Computed values

Crystal	Case	Functional	Result
RhCl(PF3)2 + (CH3)3CNH2 → Rh((CH3)3CNH)(PF3)2 + HCl (protonolysis, gas phase)	-	ωB97X-D3(BJ)	d(Rh–N) of the new bond in the first product 1.91 Å; BO_Mayer(Rh–N) of the new bond in product 1 0.99; first product's Hirshfeld charge on rhodium 0.11 e; H–Cl internuclear separation for the new bond in the second-listed product 1.28 Å; Mayer bond order of the new H-Cl bond in the second product 0.99
gaseous ScCl3(NMe3)	name: trichloro(trimethylamine)scandium	ωB97M-V//ωB97X-D3(BJ)	Sc 3d weight in the excess-electron MO of the relaxed anion 61 %; Sc 4s weight in the excess-electron MO of the relaxed anion 10 %; Cl 3p weight in the excess-electron MO of the relaxed anion 4 %; excess-electron MO fraction outside the free atoms' occupied AO shells (optimized anion) 24 %; RMS radius of the excess-electron orbital in the relaxed anion 1.5 Å